crystal & method & remark & result \\
\hline
the gas-phase reaction V(OiPr)4 → V(OH)(OiPr)3 + propene & ωB97M(2)//PBE0-D3(BJ) & not checked against measurements & enthalpy of activation at 298 K (one step) 244.1 kJ mol⁻¹ \\
gas-phase reaction BH2(NEtMe) → BH2(NHMe) + C2H4 & ωB97M-V//PBE0-D3(BJ) & not checked against measurements & enthalpy of activation at 298 K (one step) 364.9 kJ mol⁻¹; one-step activation free energy at 298 K and 1 bar 361 kJ mol⁻¹; one-step activation free energy at 500 K and 1 bar 358 kJ mol⁻¹; one-step activation free energy at 700 K and 1 bar 354 kJ mol⁻¹ \\